GGA-PBEsol run on CoCs3H6 in #225 finished: static ε_r = 10
optB86b-vdW run on ZrNi5As in P4/mmm, neutral Ni vacancy (12-fold site), 28-atom cell, from the pure elements (remark: doubtful: it includes the strain energy of another functional's geometry) finished: E_f = 1.6 eV
DFT-LDA run on InZn2PN4 in #31, Hg-for-In substitution (HgIn), substitution level 1/4 (remark: doubtful: it includes the strain energy of another functional's geometry) finished: substitution energy = 3.1 eV
HSE run on Al3InP3Sb in #160, Mg-for-Al substitution (MgAl) (next to 4 P), substitution level 1/12 finished: calculated E_LUMO − E_HOMO = 0.000 eV